Computed values

binary-encounter-Bethe (BEB) theory on G0W0 levels//ωB97X-D3(BJ) predicts that gaseous CrO2(OiPr)2 (name: diisopropoxodioxochromium) (remark: not checked against measurements) has an electron-impact ionization rate coefficient (Maxwellian electrons, kT = 2 eV) of 3.3e-16 m³/s, an electron-impact ionization rate coefficient (Maxwellian electrons, kT = 3 eV) of 3.4e-15 m³/s, an electron-impact ionization rate coefficient (Maxwellian electrons, kT = 5 eV) of 2.7e-14 m³/s and an electron-impact ionization rate coefficient (Maxwellian electrons, kT = 10 eV) of 1.6e-13 m³/s.
binary-encounter-Bethe (BEB) theory on G0W0 levels//ωB97X-D3(BJ) predicts that gaseous CCl3I (name: trichloroiodomethane) (remark: not checked against measurements) has an electron-impact ionization rate coefficient (Maxwellian electrons, kT = 2 eV) of 4.8e-16 m³/s, an electron-impact ionization rate coefficient (Maxwellian electrons, kT = 3 eV) of 4e-15 m³/s, an electron-impact ionization rate coefficient (Maxwellian electrons, kT = 5 eV) of 2.6e-14 m³/s and an electron-impact ionization rate coefficient (Maxwellian electrons, kT = 10 eV) of 1.3e-13 m³/s.
binary-encounter-Bethe (BEB) theory on G0W0 levels//ωB97X-D3(BJ) gives gaseous Ir(EtCp)(C2H4)2 (name: (ethylcyclopentadienyl)bis(ethylene)iridium) (remark: not checked against measurements) an electron-impact ionization rate coefficient (Maxwellian electrons, kT = 2 eV) of 2.1e-15 m³/s, an electron-impact ionization rate coefficient (Maxwellian electrons, kT = 3 eV) of 1.3e-14 m³/s, an electron-impact ionization rate coefficient (Maxwellian electrons, kT = 5 eV) of 6.7e-14 m³/s and an electron-impact ionization rate coefficient (Maxwellian electrons, kT = 10 eV) of 3e-13 m³/s.
binary-encounter-Bethe (BEB) theory on Hartree-Fock orbitals with an ωB97M-V threshold gives gaseous SbH2(NEt2) (name: (diethylamido)dihydridoantimony) (remark: not checked against measurements) an electron-impact ionization rate coefficient (Maxwellian electrons, kT = 2 eV) of 7.5e-16 m³/s, an electron-impact ionization rate coefficient (Maxwellian electrons, kT = 3 eV) of 4.8e-15 m³/s, an electron-impact ionization rate coefficient (Maxwellian electrons, kT = 5 eV) of 2.8e-14 m³/s and an electron-impact ionization rate coefficient (Maxwellian electrons, kT = 10 eV) of 1.3e-13 m³/s.
binary-encounter-Bethe (BEB) theory on G0W0 levels//ωB97X-D3(BJ) gives gaseous As(CF3)2 (name: bis(trifluoromethyl)arsenic) (remark: not checked against measurements) an electron-impact ionization rate coefficient (Maxwellian electrons, kT = 2 eV) of 1.1e-16 m³/s, an electron-impact ionization rate coefficient (Maxwellian electrons, kT = 3 eV) of 1.1e-15 m³/s, an electron-impact ionization rate coefficient (Maxwellian electrons, kT = 5 eV) of 9.3e-15 m³/s and an electron-impact ionization rate coefficient (Maxwellian electrons, kT = 10 eV) of 6.2e-14 m³/s.
binary-encounter-Bethe (BEB) theory on G0W0 levels//ωB97X-D3(BJ) gives gaseous Si(SiMe3)Cl3 (name: trichloro(trimethylsilyl)silane) (remark: not checked against measurements) an electron-impact ionization rate coefficient (Maxwellian electrons, kT = 2 eV) of 4.8e-16 m³/s, an electron-impact ionization rate coefficient (Maxwellian electrons, kT = 3 eV) of 4.6e-15 m³/s, an electron-impact ionization rate coefficient (Maxwellian electrons, kT = 5 eV) of 3.4e-14 m³/s and an electron-impact ionization rate coefficient (Maxwellian electrons, kT = 10 eV) of 1.8e-13 m³/s.
binary-encounter-Bethe (BEB) theory on G0W0 levels//ωB97X-D3(BJ) predicts that gaseous SeBr4 (name: selenium tetrabromide) (remark: not checked against measurements) has an electron-impact ionization rate coefficient (Maxwellian electrons, kT = 2 eV) of 9.1e-16 m³/s, an electron-impact ionization rate coefficient (Maxwellian electrons, kT = 3 eV) of 6.9e-15 m³/s, an electron-impact ionization rate coefficient (Maxwellian electrons, kT = 5 eV) of 4.1e-14 m³/s and an electron-impact ionization rate coefficient (Maxwellian electrons, kT = 10 eV) of 1.8e-13 m³/s.
binary-encounter-Bethe (BEB) theory on G0W0 levels//ωB97X-D3(BJ) gives gaseous ReO2Cl2 (name: dichlorodioxorhenium) (remark: not checked against measurements) an electron-impact ionization rate coefficient (Maxwellian electrons, kT = 2 eV) of 2e-16 m³/s, an electron-impact ionization rate coefficient (Maxwellian electrons, kT = 3 eV) of 1.9e-15 m³/s, an electron-impact ionization rate coefficient (Maxwellian electrons, kT = 5 eV) of 1.5e-14 m³/s and an electron-impact ionization rate coefficient (Maxwellian electrons, kT = 10 eV) of 8.6e-14 m³/s.